{"formula": "Sc2ZrN2", "sg": "R-3m", "xc": "PET-OMat-S (machine-learned potential)", "elastic modulus C44 [GPa]": 14.58, "isotropic Poisson ratio (VRH)": 0.331}
{"formula": "rhombohedral AgNCO", "sg": "R-3, rhombohedral", "case": "Ga incorporated on the Ag sublattice (GaAg), sublattice concentration 1/6", "xc": "r2SCAN50", "theoretical widest gap in the density of states around EF [eV]": 6.618, "theoretical energy gap between occupied and unoccupied states [eV]": 6.618}
{"formula": "triclinic K2B2S7", "sg": "P-1, triclinic", "case": "Ba incorporated on the K sublattice (BaK), sublattice concentration 1/8", "xc": "HSE06", "ΔE_sub [eV]": -0.85}
{"formula": "rhombohedral Cd3ZnS3Te", "sg": "R3m, rhombohedral", "case": "(11-20) slab, film thickness 8.3 Å", "xc": "PBEsol", "γ_surf [J m⁻²]": 0.59}
{"formula": "tetragonal MgY2Sn9", "sg": "P4/mmm, tetragonal", "case": "Hf incorporated on the Y sublattice (HfY), sublattice concentration 1/4", "xc": "r2SCAN", "density of states within about 0.4 eV of the Fermi energy [states/eV per atom]": 0.443}
{"formula": "orthorhombic In3Al2P3As2", "sg": "Imm2, orthorhombic", "case": "(100) slab, film thickness 4.1 Å", "xc": "PBEsol", "CBM depth below vacuum [eV]": 3.84}
{"formula": "tetragonal Zr4AgZn", "sg": "P4/mmm, tetragonal", "xc": "HISS+SOC", "theoretical band gap [eV]": 0.00}
{"formula": "monoclinic Sr2AuCu", "sg": "P2_1/m, monoclinic", "xc": "PET-MAD-S 1.6 (machine-learned potential)", "E_form [eV/atom]": -0.44}
{"formula": "cubic MnCo4In", "sg": "F-43m, cubic", "case": "neutral In vacancy defect (VIn), 24-atom supercell", "xc": "r2SCAN+rVV10", "density of states within about 0.4 eV of the Fermi energy [states/eV per atom]": 0.816, "DOS spin polarization near EF [%]": -58.60, "largest local magnetic moment (spin contribution) [μ_B]": 3.857}
{"formula": "tetragonal WRhPt", "sg": "I4mm, tetragonal", "case": "(110) slab, film thickness 9.7 Å", "xc": "LDA", "theoretical band gap [eV]": 0.00}
{"formula": "trigonal Rb2NaMnH6", "sg": "P-3m1, trigonal", "xc": "revTPSS", "remark": "doubtful", "hole effective mass mh* harmonically averaged over directions [mₑ]": 8.289}
{"formula": "trigonal VSn4S5Se5", "sg": "P3m1, trigonal", "case": "neutral Sn vacancy defect (Va_Sn) (site 3 of 4), 45-atom supercell", "xc": "r2SCAN+D3(BJ)", "remark": "doubtful: the cells may differ in a second way, such as a distortion that only some of them made, so their differences needn't come from the stated change", "largest local magnetic moment (spin contribution) [μ_B]": 1.670}
{"formula": "tetragonal Zr2WGe2", "sg": "P4/mbm, tetragonal", "case": "(100) slab, film thickness 10.2 Å", "xc": "r2SCAN", "density of states within about 0.2 eV of the Fermi energy [states/eV per atom]": 0.714}
{"formula": "BaAuGa2", "case": "(001) film, about 14 Å thick (on the ordered crystal's own axes)", "xc": "optB88-vdW", "theoretical band gap [eV]": 0.00}
{"formula": "Ta3NbC2N2", "sg": "P-6m2", "case": "neutral Ta-on-Nb antisite, 32-atom cell", "xc": "PBEsol", "density of states within about 0.4 eV of the Fermi energy [states/eV per atom]": 0.496}
{"formula": "ScRh4Ga3", "sg": "Pmmm", "xc": "r2SCAN-L", "density of states within about 0.4 eV of the Fermi energy [states/eV per atom]": 0.306}
{"formula": "stannite Cu2CdSiTe4", "sg": "I-42m, tetragonal", "case": "Sb incorporated on the Cd sublattice (SbCd), sublattice concentration 1/4", "xc": "HSE06", "theoretical energy gap between occupied and unoccupied states [eV]": 0.000}
{"formula": "trigonal Nb3WMn8", "sg": "P3m1, trigonal", "case": "Fe incorporated on the Mn sublattice (FeMn) (site 2 of 4), sublattice concentration 1/24", "xc": "r2SCAN", "remark": "doubtful: the cells may differ in a second way, such as a distortion that only some of them made, so their differences needn't come from the stated change", "ΔE_sub [eV]": -4.37}
{"formula": "YSc2Cu", "case": "film with its surfaces parallel to the (110) planes, around 8 Å in thickness, indices relative to the ordered structure's axes, outermost Sc exchanged for Hf", "xc": "HISS", "theoretical band gap [eV]": 0.00}
{"formula": "tetragonal caesium uranate", "sg": "I4/mmm, tetragonal", "case": "(100) slab, film thickness 6.5 Å", "xc": "HSE06", "theoretical Eg (direct) [eV]": 2.547}
{"formula": "V4AgS8", "sg": "I-4m2", "case": "(001) surface, 9.6 Å film", "xc": "HSE06", "theoretical band gap [eV]": 0.00}
{"formula": "hexagonal Hf6CuGa2", "sg": "P-62m, hexagonal", "case": "neutral Ga-on-Hf antisite defect (GaHf) (14-fold site), 27-atom supercell", "xc": "r2SCAN", "density of states within about 0.4 eV of the Fermi energy [states/eV per atom]": 0.761}
{"formula": "RuCoPbO6", "sg": "P312", "case": "neutral Pb interstitial, 27-atom cell", "xc": "optB86b-vdW", "density of states within about 0.4 eV of the Fermi energy [states/eV per atom]": 0.514, "DOS spin polarization near EF [%]": 0.14, "net spin magnetisation per cell [μ_B]": 3.303, "largest local magnetic moment (spin contribution) [μ_B]": 0.701}
{"formula": "rhombohedral Sc2GeSe", "sg": "R-3m, rhombohedral", "case": "(10-10) slab, film thickness 6.6 Å", "xc": "BEEF-vdW", "work function Φ [eV]": 4.02}
{"formula": "monoclinic Cs2SrZn2S4", "sg": "C2/m, monoclinic", "case": "(010) slab, film thickness 8.1 Å", "xc": "optB88-vdW", "valence band maximum below the vacuum level [eV]": 4.42}
{"formula": "tetragonal TiTe4", "sg": "P4/mcc, tetragonal", "case": "(110) slab, film thickness 9.1 Å", "xc": "PBEsol", "CBM depth below vacuum [eV]": 4.39}
{"formula": "cubic MgRuIrSn", "sg": "F-43m, cubic", "xc": "PBEsol", "density of states within about 0.2 eV of the Fermi energy [states/eV per atom]": 0.372, "mean Fermi velocity ⟨vF⟩ [10⁵ m/s]": 6.789, "G_VRH [GPa]": 100.4, "E_VRH [GPa]": 256.0, "elastic modulus C11 [GPa]": 296.6, "elastic modulus C12 [GPa]": 135.7}
{"formula": "K2SrBe2F8", "sg": "R-3m", "case": "Li substituting for Be, 1 in 8", "xc": "PBEsol", "net spin magnetisation per cell [μ_B]": 1, "largest local magnetic moment (spin contribution) [μ_B]": 0.111}
{"formula": "tetragonal PdGaAl", "sg": "I4mm, tetragonal", "case": "(100) slab, film thickness 8.3 Å", "xc": "HISS", "theoretical band gap [eV]": 0.00}
{"formula": "YBiO2I2", "case": "Se incorporated on the I sublattice (SeI) (next to 1 Bi, 4 I, 4 O and 4 Y) in a sheet, sublattice concentration 1/8", "xc": "r2SCAN", "net spin magnetisation per cell [μ_B]": 1}
{"formula": "Ta2W", "case": "film with its surfaces parallel to the (001) planes, approximately 10 Å thick, with Nb on the outermost Ta sites", "xc": "vdW-DF3-opt2", "density of states within about 0.2 eV of the Fermi energy [states/eV per atom]": 1.151}
{"formula": "tetragonal Co4Ga3Al", "sg": "P4/mmm, tetragonal", "case": "(110) slab, film thickness 6.0 Å", "xc": "PBEsol", "γ_surf [J m⁻²]": 1.94}